Within GGA-PBEsol, the band of the O-H stretch of OH bonded to Si (2 modes per cell) at the reacting site before the step O-H* + Hf(NEtMe)4 → O-Hf(NEtMe)3* + HNEtMe on a-SiO2 (4.1 OH/nm²) (computational cell 1.5 nm² in area) (remark: not checked against measurements; one small patch, and a learned potential made the glass) is found to have an IR intensity per cell with the field normal to the surface of 67 km/mol.
The band of the wag of H bonded to B and Ge (mixed with the rock of BH2 bonded to two Ge; twist of BH2 bonded to two Ge; one mode per cell) at the reacting site after the step B2H6(g) → BH3* + BH3(g) (at the two atoms of one dimer (bare Ge and bare Ge)) on otherwise H-covered Si(001)-2×1, with its top layer of Ge (computational cell 2.4 nm² in area) was studied in GGA-PBEsol (remark: not checked against measurements; the product may have lower forms; rough, from few k-points), where its in-plane IR intensity per cell (x + y) equals 77 km/mol.
The band of the bend of OH bonded to two Hf (the lower in wavenumber of 2 such; 3 modes per cell) on hydroxylated m-HfO2(-111) with 2.3 terminal and 2.3 bridging OH groups per nm² (computational cell 1.3 nm² in area) was studied in r²SCAN+rVV10 (remark: not checked against measurements), where its IR intensity per cell with the field normal to the surface equals 110 km/mol.
The band of the rock of CH3 bonded to N (mixed with the antisymmetric N-C stretch of CH3 bonded to N; the 2nd highest in wavenumber of 4 such; 3 modes per cell) at the reacting site after the step N-H* + HfCp(NMe2)3 → N-Hf(C5H5)(NMe2)2* + HNMe2 on β-Si3N4(0001) with NH2 and NH coverages of 6.0 and 6.0 nm⁻² (computational cell 1.5 nm² in area) was studied in GGA-PBEsol (remark: not checked against measurements; the product may have lower forms), where its IR intensity per cell with the field normal to the surface equals 2.6 km/mol.